According to optB88-vdW//rev-vdW-DF2, H₂O* dissociation to OH* and H* on the Ru(0001) surface at a Cp precoverage of 1.9 nm⁻² (1.59 nm² surface supercell) (remark: the same calculation in rev-vdW-DF2 missed its lab check on clean surfaces' barriers; any barrier to entering the layer is left out) has a transition-state energy relative to the gas-phase reactant of 0.15 eV.